Computed values

underdense amorphous InGaZnO4 of density 5.24 g/cm³, O atom (bonded to 1 In, 1 Ga and 1 Zn; to 1 In and 2 Ga without the defect; 2.10 Å from the defect) at an O vacancy holding one H (charge +1; as H on metal; the missing O was bonded to 1 Ga and 2 Zn; nearest metals Ga at 1.6 Å, Zn at 2.0 Å, Zn at 2.1 Å, Zn at 3.4 Å and Ga at 3.6 Å) by LAK on r2SCAN geometries (remark: such values missed their lab check; a learned potential made the glass) -> nuclear quadrupole coupling constant C_Q of ¹⁷O 3.94 MHz
amorphous oxide with a metal composition of In:Ga:Zn = 2:1:1, O atom (bonded to 2 In and 1 Ga; to 1 In, 1 Ga and 1 Zn without the defect; 2.17 Å from the defect) at an O vacancy holding one H (charge -1; as H on metal; the missing O was bonded to 3 In and 1 Ga; nearest metals In at 1.8 Å, In at 2.4 Å, Ga at 2.6 Å, In at 3.5 Å and In at 3.6 Å) by LAK on r2SCAN geometries (remark: such values missed their lab check; a learned potential made the glass; it may ionize in a larger cell; metals trap two of the electrons, and in HSE06 such forms are almost never as stable as charge +1; includes a lasting rearrangement of the glass) -> nuclear quadrupole coupling constant C_Q of ¹⁷O 4.90 MHz
amorphous oxide with a metal composition of In:Ga:Zn = 1:2:1, O atom (bonded to 2 In, 1 Ga and 1 Zn; 3.42 Å from the defect) at interstitial H (charge +1; as a hydroxyl; nearest metals Zn at 2.4 Å, Zn at 2.5 Å, Zn at 2.7 Å, Ga at 3.1 Å and Ga at 3.1 Å) by LAK on r2SCAN geometries (remark: such values missed their lab check; a learned potential made the glass; the sign means little, as η is near 1) -> nuclear quadrupole coupling constant C_Q of ¹⁷O -2.73 MHz
amorphous oxide with a metal composition of In:Ga:Zn = 3:1:2, O atom (bonded to 2 In and 2 Zn; 3.28 Å from the defect) at an O vacancy (charge +2; the missing O was bonded to 1 In, 1 Ga and 2 Zn; nearest metals Zn at 2.3 Å, In at 2.7 Å, Zn at 2.7 Å, Ga at 2.9 Å and Ga at 3.3 Å) by r2SCAN (remark: such values missed their lab check; a learned potential made the glass) -> nuclear quadrupole coupling constant C_Q of ¹⁷O -2.27 MHz, quadrupolar asymmetry parameter ηQ 0.53
amorphous oxide with a metal composition of In:Ga:Zn = 1:1:2, O atom (bonded to 3 In; to 3 In and 1 Zn without the defect; 3.25 Å from the defect) at interstitial H (charge +1; as a hydroxyl; nearest metals Zn at 2.5 Å, Zn at 2.6 Å, In at 2.7 Å, In at 2.8 Å and Ga at 2.9 Å) by r2SCAN (remark: such values missed their lab check; a learned potential made the glass; includes a lasting rearrangement of the glass) -> nuclear quadrupole coupling constant C_Q of ¹⁷O 3.93 MHz, quadrupolar asymmetry parameter ηQ 0.86
amorphous In-Ga mixed oxide with a molar In-to-Ga ratio of 1:5, O atom (bonded to 2 In and 1 Ga; 3.36 Å from the defect) at interstitial H (charge -1; as a hydroxyl; nearest metals Ga at 2.5 Å, In at 2.5 Å, Ga at 2.5 Å, Ga at 2.8 Å and In at 2.9 Å) by LAK on r2SCAN geometries (remark: such values missed their lab check; a learned potential made the glass; metals trap two of the electrons, and in HSE06 such forms are almost never as stable as charge +1) -> nuclear quadrupole coupling constant C_Q of ¹⁷O 4.53 MHz
amorphous Ga-Zn mixed oxide with a molar Ga-to-Zn ratio of 5:1, O atom (bonded to 2 Ga and 1 Zn; 3.24 Å from the defect) at an O vacancy holding one H (charge -1; as H on metal; the missing O was bonded to 3 Ga; nearest metals Ga at 1.3 Å, Ga at 2.0 Å, Ga at 2.4 Å, Ga at 3.0 Å and Ga at 3.5 Å) by HSE06 on r2SCAN geometries (remark: such values missed their lab check; a learned potential made the glass; metals trap two of the electrons, and in HSE06 such forms are almost never as stable as charge +1) -> nuclear quadrupole coupling constant C_Q of ¹⁷O 5.86 MHz
amorphous In-Ga oxide (In:Ga = 1:1), O atom (bonded to 2 In and 1 Ga; 2.53 Å from the defect) at interstitial H (charge -1; as H on metal; nearest metals Ga at 1.8 Å, In at 2.0 Å, In at 2.7 Å, In at 3.1 Å and In at 3.4 Å) by r2SCAN (remark: such values missed their lab check; a learned potential made the glass; usually not the lowest form at this charge; includes a lasting rearrangement of the glass) -> nuclear quadrupole coupling constant C_Q of ¹⁷O 4.93 MHz, quadrupolar asymmetry parameter ηQ 0.69
amorphous In-Ga-Zn oxide (In:Ga:Zn = 4:2:3), O atom (bonded to 3 In; 3.98 Å from the defect) at an O vacancy holding one H (charge +1; as H on metal; the missing O was bonded to 3 In; nearest metals In at 2.1 Å, In at 2.2 Å, In at 2.4 Å, In at 3.1 Å and In at 3.2 Å) by LAK on r2SCAN geometries (remark: such values missed their lab check; a learned potential made the glass) -> nuclear quadrupole coupling constant C_Q of ¹⁷O 4.05 MHz
amorphous oxide with a metal composition of In:Ga:Zn = 5:1:3, O atom (of a hydroxyl; neighbours Zn at 2.06 Å (which has 5 O), In at 2.17 Å (6 O), In at 2.39 Å (5 O); H at 1.015 Å; 1.01 Å from the defect) at interstitial H (charge -1; as a hydroxyl; nearest metals Zn at 2.4 Å, In at 2.6 Å, In at 2.7 Å, In at 2.7 Å and In at 2.8 Å) by LAK on r2SCAN geometries (remark: such values missed their lab check; a learned potential made the glass; it may ionize in a larger cell; metals trap two of the electrons, and in HSE06 such forms are almost never as stable as charge +1) -> nuclear quadrupole coupling constant C_Q of ¹⁷O -3.48 MHz, quadrupolar asymmetry parameter ηQ 0.46
amorphous oxide with a metal composition of In:Ga:Zn = 10:1:1, O atom (neighbours In at 2.17 Å (which has 5 O), In at 2.18 Å (7 O), In at 2.23 Å (5 O), In at 2.32 Å (6 O); 2.79 Å from the defect) at an O vacancy holding one H (charge +1; as H on metal; the missing O was bonded to 3 In; nearest metals In at 2.1 Å, In at 2.2 Å, In at 2.3 Å, In at 3.5 Å and In at 3.8 Å) by LAK on r2SCAN geometries (remark: such values missed their lab check; a learned potential made the glass) -> nuclear quadrupole coupling constant C_Q of ¹⁷O -1.96 MHz, quadrupolar asymmetry parameter ηQ 0.64
amorphous In-Ga mixed oxide with a molar In-to-Ga ratio of 2:1, O atom (bonded to 2 In and 1 Ga; 2.77 Å from the defect) at an O vacancy holding one H (charge +1; as H on metal; the missing O was bonded to 2 In and 1 Ga; nearest metals Ga at 1.9 Å, In at 2.0 Å, In at 2.1 Å, Ga at 3.4 Å and In at 3.6 Å) by LAK on r2SCAN geometries (remark: such values missed their lab check; a learned potential made the glass) -> nuclear quadrupole coupling constant C_Q of ¹⁷O 5.02 MHz
amorphous In-Zn oxide (In:Zn = 1:3), O atom (bonded to 4 Zn; 3.97 Å from the defect) at interstitial H (charge +1; as a hydroxyl; nearest metals Zn at 2.2 Å, Zn at 2.3 Å, In at 2.7 Å, In at 2.8 Å and Zn at 2.9 Å) by HSE06 on r2SCAN geometries (remark: such values missed their lab check; a learned potential made the glass) -> nuclear quadrupole coupling constant C_Q of ¹⁷O 1.76 MHz
amorphous In-Ga mixed oxide with a molar In-to-Ga ratio of 3:1, O atom (bonded to 2 In and 1 Ga at 1.85 to 2.17 Å), defect-free, melt-quenched sample 1 by r2SCAN (remark: such values missed their lab check; a learned potential made the glass) -> nuclear quadrupole coupling constant C_Q of ¹⁷O 4.27 MHz, quadrupolar asymmetry parameter ηQ 0.28
amorphous In-Ga mixed oxide with a molar In-to-Ga ratio of 1:2, O atom (bonded to 3 Ga at 1.82 to 1.96 Å), defect-free, melt-quenched sample 2 by HSE06 on r2SCAN geometries (remark: such values missed their lab check; a learned potential made the glass) -> nuclear quadrupole coupling constant C_Q of ¹⁷O 6.42 MHz
amorphous In-Zn mixed oxide with a molar In-to-Zn ratio of 1:2, O atom (bonded to 2 In and 2 Zn; 2.43 Å from the defect) at an O vacancy (charge +2; the missing O was bonded to 3 In and 2 Zn; nearest metals Zn at 2.2 Å, In at 2.4 Å, In at 2.4 Å, Zn at 2.4 Å and In at 2.6 Å) by r2SCAN (remark: such values missed their lab check; a learned potential made the glass; the sign means little, as η is near 1) -> nuclear quadrupole coupling constant C_Q of ¹⁷O -1.58 MHz, quadrupolar asymmetry parameter ηQ 0.92